When neutral antisite In on the P sublattice (In_P) in tetragonal In2PAs (space group P-4m2) (pure-element reservoirs, 32-atom supercell) is calculated with DFT (r2SCAN), the E_f is 2.5 eV. When the (11-20) face of rhombohedral Zn5SeTe4 (space group R3m) (6.4 Å slab) is calculated with DFT (r2SCAN), the ionisation energy is 5.5 eV. We ran DFT (PBE) on Ru4RhCoAl6 (space group P4mm) (remark: doubtful: it includes the strain energy of another functional's geometry) and found that its formation energy from the elements is -0.7 eV per atom. When the (110) face of monoclinic MgV2O6 (space group C2/m) (12.7 Å slab) is calculated with DFT (r2SCAN), the surface energy per unit area is 0.8 J/m^2. We ran DFT (r2SCAN) on the (110) face of zinc-blende GaAs (16.0 Å slab) and found that its average nearest-neighbor distance is 2.442 Å, its film thickness (nucleus to nucleus) is 14.51 Å and its minimum atomic pair distance r_min is 2.422 Å. We ran PET-MAD-S 1.6 (machine-learned potential) on orthorhombic WRuO4 (space group Cmmm) and found that its volume is 11 Å3/atom. When a neutral Co interstitial in YCoGa5 (space group P4/mmm) (28-atom cell) is calculated with DFT (r2SCAN) (remark: doubtful), the net spin magnetisation per cell is 1.575 Bohr magnetons and the largest on-site spin moment is 1.296 Bohr magnetons. When ScInN2 (space group P2/m) is calculated with WC (remark: doubtful: it includes the strain energy of another functional's geometry), the formation energy from the elements is -0.9 eV per atom. We ran DFT (PBEsol) on the (110) face of cubic NbCoPb (space group F-43m) (6.3 Å slab) and found that its electron work function is 4.3 eV. When a (110)-cut slab of BPC2 (t_film ≈ 11 Å, surface ∥ parent {112}_tet, In replacing the outermost B) is calculated with DFT (PBEsol), the average nearest-neighbor distance is 1.695 Å, the vertical distance between the top and bottom atoms is 12.99 Å and the substituent–host nearest-neighbor distance in the film is 2.479 Å. When neutral antisite S on the Pb sublattice (S_Pb) (site 2 of 3) in monoclinic Pb5S4Te (space group C2/m) (30 atoms per supercell) is calculated with hybrid DFT (HSE06), the calculated largest eigenvalue gap in the neighborhood of the Fermi level is 1.198 eV and the calculated HOMO-LUMO gap is 1.198 eV. When the (001) face of cubic TiS2 (4.9 Å slab) is calculated with PET-MAD-S 1.6 (machine-learned potential), the surface energy per unit area is 0.4 J/m^2.